At the LDA level, the (110) surface of 3C-SiC (F-43m) (9.2 Å film, hydrogen-capped) shows a calculated bandgap energy of 1.9 eV. In experiments on bulk SiC (3C, zincblende, F-43m), the band gap is 2.4 eV (298 K).
According to PBE, a (111) slab of Mg3Cd (Pm-3m) (thickness t = 7.5 Å) (remark: doubtful) has a density of states within about 0.2 eV of the Fermi energy of 0.534 states/eV per atom.
According to PET-OMat-S (machine-learned potential), W2CrMoO12 (Imm2) (remark: doubtful: the cell and its end members may not have kept one structure) has an excess enthalpy over a mechanical mixture of Imma WMoO6 and Imma WCrO6 of 4.557 meV per atom.
According to PBE, Ag incorporated on the Ti sublattice in HfTiSi2 (Pmc21) (site fraction 1/8) has a density of states within about 0.4 eV of the Fermi energy of 0.415 states/eV per atom.